crystal & symmetry & case & lab value & theory & remark & result \\
\hline
Cs2 Pd1 Te2 & Immm & - & - & r2SCAN & - & calculated band gap 1.0 eV \\
Br2 I1 Nb1 Se1 & P2/c & - & - & r2SCAN & - & volume 33 Å³ per atom \\
Fe$_3$(H$_2$PO$_4$)(PO$_4$)(OH)$_5$·H$_2$O & Cm & - & - & r2SCAN+U+rVV10 & - & volume 9 Å³ per atom \\
SrAl2TeSe3 & C2 & - & - & HSEsol & - & net magnetic moment 0.0 μB per atom \\
Sn1 Te2 Tl2 & P1 & spin polarization neglected & - & r2SCAN+rVV10 & - & density 7.77 g/cm³; cohesive energy 2.93 eV/atom \\
Ba2 Na3 O12 Os2 & Pmm2 & - & - & r2SCAN & - & density 5.39 g/cm³; cohesive energy 4.71 eV/atom; states at Fermi level 0.696 per eV per atom \\
Fe1 Ga3 O6 & Pm & - & - & r2SCAN & - & net magnetic moment 0.0 μB per atom \\
MgCN2 & R-3m & - & formation enthalpy = -60.3 kcal/mol, or -0.654 eV/atom (298 K) & PBE & - & formation energy -0.6 eV per atom \\
Ag1 Cu1 S1 & P2$_1$3 & - & - & r2SCAN & - & formation energy -0.1 eV per atom \\
WNCl2 & Imm2 & - & - & r2SCAN+U+rVV10 & - & largest atomic moment 0.38 μB; magnetisation 0.00 T; lead of parallel spins over the best other order -35 meV per magnetic atom \\
C1 N4 Th2 & P$\bar{1}$ & spin polarization neglected & - & r2SCAN & - & calculated least direct gap 2.56 eV \\
C1 S2 Ta1 Ti1 & P3m1 & - & - & r2SCAN+rVV10 & - & net magnetic moment 0.0 μB per atom \\
HgV2O6 & I4/mmm & - & - & r2SCAN+U & - & calculated least direct gap 3.18 eV \\
Cs1 F3 V1 & P6$_3$/mmc & - & - & PBE & - & largest atomic moment 2.04 μB; magnetisation 0.00 T; lead of parallel spins over the best other order -206 meV per magnetic atom \\
I1 Lu3 O4 & P4/mmm & - & - & PBE & - & net magnetic moment 0.0 μB per atom \\
CoI6 & I41/a & - & - & r2SCAN+U & - & calculated band gap 2.0 eV \\
Co1 Fe1 Li1 O3 & C2/m & start: HSE06 & - & spin-polarised G0W0@HSE06 & - & margin from the conduction edge up to the lowest empty d level by G0W0 from HSE06 0.00 eV \\
Au7 Mg1 Sb1 & Amm2 & - & - & r2SCAN+rVV10 & - & formation energy -0.1 eV per atom \\
Bi3 Te10 Tl5 Tm2 & Cmcm & - & - & r2SCAN+rVV10 & 4f moments left out & net magnetic moment 0.0 μB per atom \\
Ag2 La3 Mg4 & P$\bar{6}$2m & - & - & r2SCAN & - & density 4.93 g/cm³; energy above competing phases 36 meV/atom; cohesive energy 2.90 eV/atom; states at Fermi level 0.97 per eV per atom \\
RbLiCrO4 & P31c & - & - & r2SCAN+U & - & formation energy -2.1 eV per atom \\
As1 Mn1 Ni1 & Pnma & - & - & PBE & - & largest atomic moment 3.20 μB; magnetisation 0.00 T; size of the spin polarisation at Fermi level 0.0 %; lead of parallel spins over the best other order -44.1 meV per magnetic atom \\
Hf3 O32 Si8 Zr5 & C222 & - & - & r2SCAN & - & calculated band gap 5.3 eV \\
(NS2F4)(AsF6) & P21 & - & - & r2SCAN+D4 & - & density 2.69 g/cm³; energy above competing phases 61 meV/atom \\
Li2 Pd1 Sb2 & P2$_1$/c & - & - & r2SCAN+rVV10 & - & shear modulus 23 GPa; Young's modulus 60 GPa \\
Cu1 Sn1 Ti1 & P6$_3$mc & - & - & r2SCAN & - & shear modulus 56 GPa; Young's modulus 144 GPa \\
Cl1 Eu2 H1 O2 & C2/m & - & - & PBE & - & largest atomic moment 6.58 μB; magnetisation 1.50 T; size of the spin polarisation at Fermi level 87 %; lead of parallel spins over the best other order 1 meV per magnetic atom \\
Ga1 Li1 S4 Sn1 & I$\bar{4}$ & - & - & HSEsol & - & volume 23 Å³ per atom \\
Ba1 Cu1 La1 O5 Tl1 & P4/nmm & - & - & r2SCAN & - & formation energy -2.1 eV per atom \\
B1 Mg1 Ni1 & P6$_2$22 & - & - & r2SCAN & - & mismatch between the filled Ni d states and copper's 0.31 eV \\
Be1 Pd2 Si1 & P2$_1$ & - & - & r2SCAN & - & volume 13 Å³ per atom \\
O3 Pb1 Ti1 & Fd$\bar{3}$m & - & - & PBE & - & calculated band gap 0.0 eV \\